CaPbCl4 (space group P4/mmm) was studied in r2SCAN meta-GGA, where its E_f equals -2.04 eV per atom.
cubic VCu3S4 (space group P-43m, cubic) was studied in SevenNet-l3i5 (machine-learned potential), where its E_f equals -0.48 eV per atom.
Within r2SCAN meta-GGA, Zr6Cr3Ir2Pt (space group Cmmm) is found to have an E_f of -0.42 eV per atom.
orthorhombic TaHfB4 (space group Immm, orthorhombic) was studied in HSE06 hybrid DFT, where its E_f equals -0.91 eV per atom.
Within optB86b-vdW, Ga5PSb4 (space group R3m) (remark: doubtful: it includes the strain energy of another functional's geometry) is found to have an E_f of -0.13 eV per atom.
Within PET-OMAD-S (machine-learned potential), tetragonal Ga8AuCuAg2 (space group I4/mmm, tetragonal) is found to have an E_f of -0.08 eV per atom.
hexagonal PtY (space group P63/mmc, hexagonal) was studied in DFT-LDA (remark: doubtful: it includes the strain energy of another functional's geometry), where its E_f equals -1.19 eV per atom. In the lab, PtY (phase not stated) shows a formation enthalpy of -208 kJ/mol, or -1.078 eV/atom (298 K, high temperature calorimetry).
monoclinic ZrHfO4 (space group Pc, monoclinic) was studied in DFT (PBEsol), where its E_f equals -3.54 eV per atom.
Within r2SCAN meta-GGA, CuMgAs (space group P63mc) is found to have an E_f of -0.40 eV per atom.
Within DFT-LDA, monoclinic Y5Ge (space group C2/m, monoclinic) (remark: doubtful: it includes the strain energy of another functional's geometry) is found to have an E_f of -0.17 eV per atom.
rhombohedral RbBrF6 (space group R-3m, rhombohedral) was studied in DFT (PBEsol), where its E_f equals -1.61 eV per atom.
rhombohedral ZnAgNiY (space group R3m, rhombohedral) was studied in DFT (PBEsol), where its E_f equals -0.27 eV per atom.